First-principles data

Compound, Space group, Theory, Remark, Result
WN, P63mc, rSCAN, -, DOS near EF (about ±0.2 eV) 0.676 states/eV per atom; mean carrier speed at the Fermi energy 4.001 10⁵ m/s
Cu₂NBr, #5, revPBE+D3(BJ), doubtful, DOS near EF (about ±0.2 eV) 0.221 states/eV per atom